formula, space group, system, method, E_vac − E_VBM [eV], expt.
Pt2SrS4, P2_1/m, "(001) surface plane, top layer a half layer of Sr2S2, then S, from the bulk band edges", r2SCAN, 3.66, -
Ta2NiBa3O9, P-3m1, "(0001) surface plane, top layer a half layer of Ni, then Ba, from the bulk band edges", r2SCAN+U, 4.64, -
Mg4Se3S, Pmn21, "(010) surface, ending in Mg2SeS over Mg2Se2, from the bulk band edges", r2SCAN+rVV10, 6.59, -
MoBa2O5, P1, "(001) surface plane, top layer O, then MoO, from the bulk band edges", HSE06, 6.67, -
HgCu2SiSe4, I-42m, "(001) surface plane, top layer a half layer of Cu, then 2 Se, from the bulk band edges", HSE06, 5.25, -
Sr(XeF2)3(PF6)2, C2/m, "(001) surface, ending in F over F (out of Xe2F), F2P, F, F, 2 F, 2 Xe (out of Xe2F), 2 F, Sr and 2 F, from the bulk band edges", HSE06, 11.63, -
SrZrP2O8, P-1, "(010) surface plane, top layer Sr, then O, from the bulk band edges", HSE06, 6.24, -
ZnAg2P2O7, P4_2/mnm, "(100) surface plane, top layer AgO2, then AgP2O2, from the bulk band edges", r2SCAN, 7.10, -
4H-AlN, -, "(10-10) surface plane, top layer AlN, then Al2N2, from the bulk band edges", r2SCAN, 6.22, -
TiZr3Pb4O12, Pm, "(010) surface plane, top layer a half layer of O, then PbTiO, from the bulk band edges", r2SCAN, 6.47, -
V2CuO6, P-1, "(101) surface plane, top layer O, then 2 O, from the bulk band edges", HSE06, 8.52, -
Sc2CaO4, Pnma, "(001) surface plane, top layer O, then O and Ca, from the bulk band edges", HSE06, 6.82, -
orthorhombic Nb2CuO6, -, "(100) surface plane, top layer a half layer of Cu, then O, from the bulk band edges", HSE06, 8.06, -
Cs3YF6, I4/mmm, "(110) surface, ending in half a plane of Cs over 2 F, from the bulk band edges", HSE06, 7.30, -
InGeS3, P-31m, "(10-13) surface, ending in S over S, Ge (out of GeS), S (out of GeS), In, S and S, from the bulk band edges", HSE06, 6.61, -
MgBa2C6O6N6, R-3, "(01-12) surface plane, top layer O (out of CO), then Ba, C (out of CO) and N, from the bulk band edges", HSE06, 7.05, -
PdU2S4, Fdd2, "(121) surface, ending in S over Pd2US, from the bulk band edges", r2SCAN, 4.23, -
Cd4BeS5, I-4, "(100) surface, ending in Cd over S, from the bulk band edges", HSE06, 6.70, -
zavaritskite (BiOF), P4/nmm, "(001) surface plane, top layer F, then Bi, from the bulk band edges", HSE06, 7.40, -
MnSrSbF, P4/nmm, "(100) surface plane, top layer MnSrSbF, then MnSrSbF, from the bulk band edges", HSE06, 3.92, -
Sn2Zn2Sb3As, C2, "(100) surface plane, top layer a half layer of Sb, then ZnSn, from the bulk band edges", r2SCAN+rVV10, 4.67, -
Nb2O5, P1, "(010) surface plane, top layer O (out of NbO), then Nb (out of NbO2), 2 O (out of NbO2), Nb (out of NbO) and 2 O, from the bulk band edges", r2SCAN, 6.33, Nb2O5 (phase not stated): ionisation energy = 7.79 eV
NbCuF6, Fm-3m, "(100) surface plane, top layer F, then CuNbF4, from the bulk band edges", r2SCAN, 5.19, -
C12H6Br2Cu2FeN8, C2/c, "(100) surface plane, top layer Cu, then C, from the bulk band edges", r2SCAN+rVV10, 5.03, -
Cu2GaAlSe2S2, C2, "(110) surface, ending in Se over Ga, from the bulk band edges", HSE06, 5.97, -
Cd3MgTe4, I-42m, "(110) surface plane, top layer MgCdTe2, then Cd2Te2, from the bulk band edges", r2SCAN+rVV10, 5.66, -
HfGd2O5, Cmcm, "(110) surface plane, top layer 3 O, then Hf, from the bulk band edges", HSE06, 6.63, -
AuGeP, C2, "(001) surface plane, top layer Ge, then Au, from the bulk band edges", HSE06, 4.73, -
Mo2LaSbO9, C2/c, "(10-1) surface plane, top layer Sb, then a half layer of O, O, O, Mo, a half layer of O and MoO, from the bulk band edges", r2SCAN, 6.96, -
CaAl12O19, P63mc, "(10-10) surface, ending in Ca (out of CaAl6O2) over O, half a plane of O, Al6O2 (out of CaAl6O2) and 2 O, from the bulk band edges", r2SCAN, 6.44, -
K3BAs2, C2/c, "(110) surface, ending in As over K, from the bulk band edges", HSE06, 3.91, -
V2Ta2BaO11, R-3m, "(10-14) surface plane, top layer a half layer of Ta2O6, then V, from the bulk band edges", r2SCAN, 8.32, -